Simulation summary

- ZrSnTe3 (Pnma): AMSET without the carriers' screening of phonons (r2SCAN's bands fitted to HSE06's, with spin-orbit coupling) fraction of hole scattering due to polar phonons in the pure crystal at 600 K 92 %, p-type power factor anisotropy at 600 K (AMSET, best-axis peak over worst-axis value at the same doping) 558.1, peak thermoelectric power factor (PF) for holes along the most favorable axis calculated with AMSET at 600 K 28.7 μW/(cm K²), AMSET-predicted p-type electrical conductivity at a carrier density of 10¹⁹ cm⁻³ and T = 600 K 21 S/cm, μ_p from AMSET at 600 K and 10¹⁹ holes/cm³ 12 cm2/V·s
- Ba2SrC6F5 (P-6m2): r2SCAN rigidity modulus 48 GPa, Young's modulus E 126 GPa
- InZr4N3 (P6_3/mmc): r2SCAN ρ(300 K) for 8 nm × 8 nm wire (r2SCAN, SOC-corrected where applicable) 89.1 μΩ cm, r2SCAN Drude scattering time τ of electrons at 300 K, including any SOC correction 13.0 fs, r2SCAN Ziman electron-phonon resistivity at 77 K, SOC-corrected where applicable 5.94 μΩ cm, plasma energy ħω_p calculated with r2SCAN, including any SOC shift 2.47 eV, phonon-limited TCR at 300 K 0.429 % per K, resistivity anisotropy ρ_max/ρ_min (r2SCAN, with any spin-orbit correction) 1.04
- Mg5Ag5Sb(11-20) surface (P3m1): r2SCAN+rVV10 surface formation energy 1.0 J/m^2